In the lab, ZnAl2O4 (Fd-3m) shows a density of 4.55 g/cm³ (gahnite). At the r2SCAN level, ZnAl2O4 spinel (space group Fd-3m) shows a density of 4.62 g/cc, a decomposition energy (negative if stable) of -66 meV per atom and an E_coh per atom of 5.76 eV atom⁻¹.

At the r2SCAN level, SrAl₂Si₂ (space group I4/mmm, No. 139) shows a density of 3.08 g/cc, an E_coh per atom of 3.96 eV atom⁻¹ and a Fermi-level density of states of 0.143 per eV per atom.

According to r2SCAN, AmFeC₂ (space group Amm2, No. 38) has a density of 10.23 g/cc, a decomposition energy (negative if stable) of 21 meV per atom, an E_coh per atom of 5.63 eV atom⁻¹ and a Fermi-level density of states of 0.40 per eV per atom.

In the lab, SnF2 (C2/c) shows a cohesive energy of 3.81 eV per atom (heats of formation). In the lab, SnF2 (monoclinic, C2/c) shows a density of 4.87 g/cm³ (293 K). At the r2SCAN level, β-SnF2 (space group P212121) shows a density of 4.75 g/cc and an E_coh per atom of 4.07 eV atom⁻¹.

At the r2SCAN level, CeNiGa (space group Pnma) shows a density of 8.10 g/cc, a decomposition energy (negative if stable) of 26 meV per atom, an E_coh per atom of 4.40 eV atom⁻¹ and a Fermi-level density of states of 1.18 per eV per atom.

At the r2SCAN level, 2H delafossite AuAlO₂ shows a density of 9.55 g/cc, a decomposition energy (negative if stable) of 14 meV per atom and an E_coh per atom of 5.26 eV atom⁻¹.

According to r2SCAN+rVV10, ZnAlAsSe (space group R3m, No. 160) has a density of 4.53 g/cc, a decomposition energy (negative if stable) of 1 meV per atom and an E_coh per atom of 3.51 eV atom⁻¹.

At the r2SCAN+rVV10 level, baddeleyite-type NbON (space group P21/c) shows a density of 6.39 g/cc, a decomposition energy (negative if stable) of -77 meV per atom and an E_coh per atom of 6.86 eV atom⁻¹.

In experiments on CdIn2Se4 (I-4), the density is 5.54 g/cm³ (β). At the r2SCAN+rVV10 level, β-CdIn₂Se₄ (space group I4̄, No. 82) shows a density of 5.46 g/cc, a decomposition energy (negative if stable) of -25 meV per atom and an E_coh per atom of 3.20 eV atom⁻¹.

Experimentally, WS2 (P63/mmc) has a density of 7.73 g/cm³. According to r2SCAN+D4, 2M-WS₂ (space group C2/m, No. 12) has a density of 7.44 g/cc, a decomposition energy (negative if stable) of 176 meV per atom and a Fermi-level density of states of 0.32 per eV per atom.

At the r2SCAN+rVV10 level, Ba2Ru2HgAs2 (space group I4/mmm) shows a density of 7.85 g/cc, a decomposition energy (negative if stable) of 36 meV per atom, an E_coh per atom of 4.30 eV atom⁻¹ and a Fermi-level density of states of 0.50 per eV per atom.

According to r2SCAN, CaLa₂TiO₆ (space group P2₁/c, No. 14) has a density of 5.65 g/cc, a decomposition energy (negative if stable) of 6 meV per atom and an E_coh per atom of 6.75 eV atom⁻¹.

At the r2SCAN+rVV10 level, Cu2ZrTe3 (space group C2/m) shows a density of 6.70 g/cc, a decomposition energy (negative if stable) of -35 meV per atom and an E_coh per atom of 4.22 eV atom⁻¹.

At the r2SCAN level, FeB-type YbCu shows a density of 9.13 g/cc, a decomposition energy (negative if stable) of -28 meV per atom, an E_coh per atom of 3.19 eV atom⁻¹ and a Fermi-level density of states of 0.81 per eV per atom.

As measured, ZnB2O4 (phase not stated) has a density of 4.2 g/cm³ (single crystal). According to r2SCAN, ZnB2O4 (space group Pc) has a density of 4.28 g/cc and an E_coh per atom of 5.91 eV atom⁻¹.

At the r2SCAN+rVV10 level, CuAu-ordered GaAs₀.₅P₀.₅ (space group P4̄m2, No. 115) shows a density of 4.79 g/cc, a decomposition energy (negative if stable) of 8 meV per atom and an E_coh per atom of 3.64 eV atom⁻¹.

According to r2SCAN, Mg₂Zr₃ (space group P3̄m1, No. 164) has a density of 4.61 g/cc, a decomposition energy (negative if stable) of 64 meV per atom, an E_coh per atom of 4.05 eV atom⁻¹ and a Fermi-level density of states of 0.93 per eV per atom.

According to r2SCAN+rVV10, Ta₄N₅ (space group I4/m, No. 87) has a density of 13.20 g/cc, a decomposition energy (negative if stable) of 41 meV per atom, an E_coh per atom of 7.71 eV atom⁻¹ and a Fermi-level density of states of 0.16 per eV per atom.

According to r2SCAN, CsSbF₆ (space group R3̄, No. 148) has a density of 4.23 g/cc and an E_coh per atom of 3.86 eV atom⁻¹.

Experimentally, AgAlS2 (chalcopyrite, I-42d) has a density of 3.94 g/cm³. According to r2SCAN, AgAlS₂ (space group P3m1, No. 156) has a density of 4.50 g/cc, a decomposition energy (negative if stable) of 74 meV per atom and an E_coh per atom of 3.93 eV atom⁻¹.

According to r2SCAN, ThZrO4 (space group R-3m) has a density of 8.36 g/cc and a decomposition energy (negative if stable) of 114 meV per atom.

At the r2SCAN level, NaMgAlF₆ (space group P6̄c2, No. 188) shows a density of 2.87 g/cc, a decomposition energy (negative if stable) of 18 meV per atom and an E_coh per atom of 4.97 eV atom⁻¹.

At the r2SCAN level, NdOS (space group Cmce) shows a density of 5.74 g/cc and a decomposition energy (negative if stable) of 4 meV per atom.

At the r2SCAN level, WReSiB (space group Cmcm, No. 63) shows a density of 14.33 g/cc, a decomposition energy (negative if stable) of 18 meV per atom, an E_coh per atom of 6.94 eV atom⁻¹ and a Fermi-level density of states of 0.32 per eV per atom.